{"formula": "Ti3Ta2Nb2Ru7", "sg": "Pm, monoclinic", "case": "neutral v_Ta center (site 1 of 2), supercell size: 28 atoms", "xc": "vdW-DF", "mean density of states in a window of roughly ±0.4 eV centred on EF [states/eV per atom]": 0.682}
{"formula": "hcp Au", "sg": "P63/mmc", "xc": "HSE06", "remark": "doubtful", "mean density of states in a window of roughly ±0.4 eV centred on EF [states/eV per atom]": 0.297}